Simulation summary

## borophosphosilicate glass (BPSG) with 3 B and 2 P atoms per 14 Si atoms (Si$_{28}$B$_{6}$P$_{4}$O$_{75}$ cell), reaction P-O + HCl → P-Cl + H-O of one molecule with one P-O bond, post-reaction structure for one representative 1.57 Å bond, target P linked to 4 O, leaving-group O linked to 1 P and 1 Si at 123° to that bond
r2SCAN+rVV10 results
remark: the glass is a bond-switching model
distance from the attacked P to the leaving O: 2.72 Å
distance from the attacked P to the molecule's Cl: 2.00 Å
distance from the molecule's Cl to the transferred H: 3.05 Å
distance from the leaving O to the transferred H: 0.97 Å